{"formula": "P diffusion in the Cu bulk", "xc": "DFT-r2SCAN", "remark": "this method missed its lab check", "relative energy of substitutional P, referenced to the most stable P state there [eV]": 0.00, "energy difference between the substitutional P–vacancy pair on Cu sites and the most stable state of P there [eV]": 0.88, "relative stability of the P interstitial/interstitialcy (energy above the lowest-energy P state there) [eV]": 2.29}